Calculated properties

According to Boltzmann equation in r2SCAN+U, spinel MnFe2O4 (Fd-3m) (remark: without scattering by spins) has a ratio of the best direction's lattice thermal conductivity to the worst's at 300 K by the Boltzmann equation in r2SCAN+U of 1.00, a lattice thermal conductivity in its worst direction at 300 K by the Boltzmann equation in r2SCAN+U of 17.53 W/(m K) and a mean lattice thermal conductivity in r2SCAN+U at 300 K of 17.5 W/(m K).
According to r2SCAN+rVV10, an orthorhombic BeSiN2(120) slab (Pna21) has a surface energy of 2.76 J/m².
At the r2SCAN level, a Sc4ZrN5(001) slab (I4/m) shows a work function of 2.35 eV.
According to r2SCAN, β-MgMoO4 has a net magnetic moment of 0.00 μB per atom.
At the isotropic Eliashberg theory in r2SCAN level, LaRh2Si2 (I4/mmm) shows a superconducting temperature by isotropic Eliashberg theory in r2SCAN of 0.6 K.
According to r2SCAN, a Cd3Zr2O7(110) slab (Cmc21) has a surface energy of 1.08 J/m².
According to r2SCAN, Pd2CuCd (I4/mmm) has a formation energy of -0.29 eV per atom.
At the G0W0 from r2SCAN level, Li2PdAl (F-43m) shows a lifetime of electrons at 2 eV by G0W0 of 5.2 fs, an inelastic mean free path of electrons at 2 eV by G0W0 of 5.7 nm, an inelastic mean free path of electrons at 5 eV by G0W0 of 1.4 nm, a lifetime of holes at 2 eV by G0W0 of 6.1 fs and an inelastic mean free path of holes at 2 eV by G0W0 of 3.6 nm.